Formula & Space group & Theory & Result \\
\hline
C23H13NO2 & P21/m & r²SCAN+rVV10 & principal component of the electric field gradient at the nitrogen site -9.40 ×10²¹ V/m²; η_Q(N) 0.21; absolute value of eQV_zz/h at the nitrogen nucleus 4.65 MHz; highest N NQR frequency 3.73 MHz \\
Ca2FeNi3P4 & P-4m2 & r2SCAN meta-GGA & principal component of the electric field gradient at the calcium site 0.44 ×10²¹ V/m²; η_Q(Ca) 0.12; absolute value of eQV_zz/h at the calcium nucleus 0.433 MHz; highest Ca NQR frequency 0.093 MHz; principal component of the electric field gradient at the iron site -0.10 ×10²¹ V/m²; η_Q(Fe) 0.00 \\
La2NiTiS5 & Cmc21 & r2SCAN meta-GGA & principal component of the electric field gradient at the nickel site -2.82 ×10²¹ V/m²; η_Q(Ni) 0.84; absolute value of eQV_zz/h at the nickel nucleus 11.0 MHz; highest Ni NQR frequency 6.13 MHz; principal component of the electric field gradient at the titanium site -4.11 ×10²¹ V/m²; η_Q(Ti) 0.83 \\
La4Ag2InAl & R-3m & r2SCAN meta-GGA & principal component of the electric field gradient at the silver site -0.18 ×10²¹ V/m²; η_Q(Ag) 0.00; principal component of the electric field gradient at the indium site 0.25 ×10²¹ V/m²; η_Q(In) 0.00; absolute value of eQV_zz/h at the indium nucleus 4.65 MHz; highest In NQR frequency 0.776 MHz \\
Ca3SbBO3 & P63/mmc & r2SCAN meta-GGA & principal component of the electric field gradient at the antimony site -4.11 ×10²¹ V/m²; η_Q(Sb) 0.00; absolute value of eQV_zz/h at the antimony nucleus 53.9 MHz; highest Sb NQR frequency 16.2 MHz; principal component of the electric field gradient at the boron site 2.83 ×10²¹ V/m²; η_Q(B) 0.00 \\
OsBr6F2 & P21/c & r²SCAN+rVV10 & principal component of the electric field gradient at the fluorine site 11.6 ×10²¹ V/m²; η_Q(F) 0.08 \\
Cs3HgCd2F9 & P-3m1 & r2SCAN meta-GGA & principal component of the electric field gradient at the cadmium site 0.174 ×10²¹ V/m²; η_Q(Cd) 0.00 \\
C15H17NO2 & P-1 & r²SCAN+rVV10 & principal component of the electric field gradient at the nitrogen site -5.42 ×10²¹ V/m²; η_Q(N) 0.16; absolute value of eQV_zz/h at the nitrogen nucleus 2.68 MHz; highest N NQR frequency 2.12 MHz \\
Sc2Au2Al & P4/mbm & r2SCAN meta-GGA & principal component of the electric field gradient at the scandium site 2.72 ×10²¹ V/m²; η_Q(Sc) 0.64; absolute value of eQV_zz/h at the scandium nucleus 14.4 MHz; highest Sc NQR frequency 2.96 MHz; principal component of the electric field gradient at the aluminum site 1.64 ×10²¹ V/m²; η_Q(Al) 0.00 \\
Cs3RbZn2Ge2 & Pm & r2SCAN meta-GGA & principal component of the electric field gradient at the rubidium site -1.03 ×10²¹ V/m²; η_Q(Rb) 0.76; absolute value of eQV_zz/h at the rubidium nucleus 3.33 MHz; highest Rb NQR frequency 1.82 MHz; principal component of the electric field gradient at the zinc site -14.0 ×10²¹ V/m²; η_Q(Zn) 0.32 \\
Co3Sn7 & Im-3m & r2SCAN meta-GGA & principal component of the electric field gradient at the cobalt site -0.56 ×10²¹ V/m²; η_Q(Co) 0.00; absolute value of eQV_zz/h at the cobalt nucleus 5.70 MHz; highest Co NQR frequency 1.22 MHz \\
C14H17N5O & P-1 & r²SCAN+rVV10 & principal component of the electric field gradient at the oxygen site 19.2 ×10²¹ V/m²; η_Q(O) 0.25; absolute value of eQV_zz/h at the oxygen nucleus 11.9 MHz; highest O NQR frequency 3.52 MHz \\
Ba2ScMg2Bi4 & C2/m & r²SCAN+rVV10 & principal component of the electric field gradient at the barium site 1.27 ×10²¹ V/m²; η_Q(Ba) 0.91; absolute value of eQV_zz/h at the barium nucleus 7.26 MHz; highest Ba NQR frequency 4.11 MHz; principal component of the electric field gradient at the scandium site -1.37 ×10²¹ V/m²; η_Q(Sc) 0.61 \\
Rb2Na2SeS & P4mm & r²SCAN+rVV10 & principal component of the electric field gradient at the sulfur site 0.064 ×10²¹ V/m²; η_Q(S) 0.00; absolute value of eQV_zz/h at the sulfur nucleus 0.108 MHz; highest S NQR frequency 0.054 MHz \\
Cs2Sn2Se2S & C2/m & r²SCAN+rVV10 & principal component of the electric field gradient at the selenium site -18.3 ×10²¹ V/m²; η_Q(Se) 0.59; principal component of the electric field gradient at the sulfur site 15.9 ×10²¹ V/m²; η_Q(S) 0.15; absolute value of eQV_zz/h at the sulfur nucleus 26.6 MHz; highest S NQR frequency 13.4 MHz \\
KTl2VS4 & Pmn21 & r²SCAN+rVV10 & principal component of the electric field gradient at the vanadium site 2.05 ×10²¹ V/m²; η_Q(V) 0.35; absolute value of eQV_zz/h at the vanadium nucleus 2.57 MHz; highest V NQR frequency 0.544 MHz \\
YBe2B4O8(BO3) & Pna21 & r2SCAN meta-GGA & principal component of the electric field gradient at the yttrium site -7.98 ×10²¹ V/m²; η_Q(Y) 0.87 \\
RhPdZn6 & Fmmm & r2SCAN meta-GGA & principal component of the electric field gradient at the rhodium site 3.65 ×10²¹ V/m²; η_Q(Rh) 0.99; principal component of the electric field gradient at the palladium site -7.14 ×10²¹ V/m²; η_Q(Pd) 0.16; absolute value of eQV_zz/h at the palladium nucleus 114 MHz; highest Pd NQR frequency 34.0 MHz \\
AgFe(CO3)2 & R-3 & r²SCAN+U & principal component of the electric field gradient at the silver site -3.36 ×10²¹ V/m²; η_Q(Ag) 0.01; principal component of the electric field gradient at the iron site 1.02 ×10²¹ V/m²; η_Q(Fe) 0.02; principal component of the electric field gradient at the carbon site 2.85 ×10²¹ V/m²; η_Q(C) 0.00 \\
KMn(SeO4)2 & P-1 & r2SCAN meta-GGA & principal component of the electric field gradient at the potassium site -2.28 ×10²¹ V/m²; η_Q(K) 0.18; absolute value of eQV_zz/h at the potassium nucleus 3.33 MHz; highest K NQR frequency 1.67 MHz; principal component of the electric field gradient at the manganese site -4.25 ×10²¹ V/m²; η_Q(Mn) 0.27 \\
Pb4Y3BiO14 & R-3m & r2SCAN meta-GGA & principal component of the electric field gradient at the yttrium site -7.67 ×10²¹ V/m²; η_Q(Y) 0.20; principal component of the electric field gradient at the bismuth site -17.9 ×10²¹ V/m²; η_Q(Bi) 0.00; absolute value of eQV_zz/h at the bismuth nucleus 183 MHz; highest Bi NQR frequency 30.5 MHz \\
AgZn2MnSe4 & I-42m & r2SCAN meta-GGA & principal component of the electric field gradient at the silver site -0.46 ×10²¹ V/m²; η_Q(Ag) 0.00; principal component of the electric field gradient at the zinc site 0.20 ×10²¹ V/m²; η_Q(Zn) 0.00; absolute value of eQV_zz/h at the zinc nucleus 0.604 MHz; highest Zn NQR frequency 0.181 MHz \\
MoAlP & I4mm & r2SCAN meta-GGA & principal component of the electric field gradient at the molybdenum site -0.73 ×10²¹ V/m²; η_Q(Mo) 0.00; absolute value of eQV_zz/h at the molybdenum nucleus 0.388 MHz; highest Mo NQR frequency 0.116 MHz; principal component of the electric field gradient at the aluminum site -2.36 ×10²¹ V/m²; η_Q(Al) 0.00 \\
TiPd & P4/mmm & r2SCAN meta-GGA & principal component of the electric field gradient at the titanium site 0.37 ×10²¹ V/m²; η_Q(Ti) 0.00; absolute value of eQV_zz/h at the titanium nucleus 2.21 MHz; highest Ti NQR frequency 0.474 MHz; principal component of the electric field gradient at the palladium site -0.06 ×10²¹ V/m²; η_Q(Pd) 0.00 \\
RbK2Cu3P2 & R-3m & r2SCAN meta-GGA & principal component of the electric field gradient at the rubidium site -3.64 ×10²¹ V/m²; η_Q(Rb) 0.00; absolute value of eQV_zz/h at the rubidium nucleus 11.8 MHz; highest Rb NQR frequency 5.88 MHz; principal component of the electric field gradient at the potassium site 0.85 ×10²¹ V/m²; η_Q(K) 0.00 \\
Ru3Ga2Al & Cmmm & r2SCAN meta-GGA & principal component of the electric field gradient at the gallium site 0.40 ×10²¹ V/m²; η_Q(Ga) 0.16; absolute value of eQV_zz/h at the gallium nucleus 1.66 MHz; highest Ga NQR frequency 0.831 MHz; principal component of the electric field gradient at the aluminum site -0.29 ×10²¹ V/m²; η_Q(Al) 0.06 \\
LaCu2Al2 & I4/mmm & r2SCAN meta-GGA & principal component of the electric field gradient at the lanthanum site 2.58 ×10²¹ V/m²; η_Q(La) 0.00; absolute value of eQV_zz/h at the lanthanum nucleus 12.9 MHz; highest La NQR frequency 2.76 MHz; principal component of the electric field gradient at the copper site 0.04 ×10²¹ V/m²; η_Q(Cu) 0.00 \\
SrRu2Zn2C & P4/mmm & r2SCAN meta-GGA & principal component of the electric field gradient at the strontium site -5.49 ×10²¹ V/m²; η_Q(Sr) 0.00; absolute value of eQV_zz/h at the strontium nucleus 40.5 MHz; highest Sr NQR frequency 6.75 MHz; principal component of the electric field gradient at the ruthenium site 11.2 ×10²¹ V/m²; η_Q(Ru) 0.22 \\
YTiZn2 & P4/mmm & r2SCAN meta-GGA & principal component of the electric field gradient at the zinc site -0.70 ×10²¹ V/m²; η_Q(Zn) 0.63; absolute value of eQV_zz/h at the zinc nucleus 2.06 MHz; highest Zn NQR frequency 0.578 MHz \\
C14H14BrNO5 & P21 & r²SCAN+rVV10 & principal component of the electric field gradient at the nitrogen site -3.19 ×10²¹ V/m²; η_Q(N) 0.10; absolute value of eQV_zz/h at the nitrogen nucleus 1.57 MHz; highest N NQR frequency 1.22 MHz; principal component of the electric field gradient at the bromine site 74.2 ×10²¹ V/m²; η_Q(Br) 0.05 \\
YSc2ZrO & P4/mmm & r2SCAN meta-GGA & principal component of the electric field gradient at the zirconium site -11.3 ×10²¹ V/m²; η_Q(Zr) 0.11; absolute value of eQV_zz/h at the zirconium nucleus 48.2 MHz; highest Zr NQR frequency 14.4 MHz; principal component of the electric field gradient at the oxygen site 0.70 ×10²¹ V/m²; η_Q(O) 0.25 \\
Ti2VGa3 & Immm & r2SCAN meta-GGA & principal component of the electric field gradient at the titanium site 2.31 ×10²¹ V/m²; η_Q(Ti) 0.13; absolute value of eQV_zz/h at the titanium nucleus 13.8 MHz; highest Ti NQR frequency 2.95 MHz; principal component of the electric field gradient at the vanadium site -5.36 ×10²¹ V/m²; η_Q(V) 0.32 \\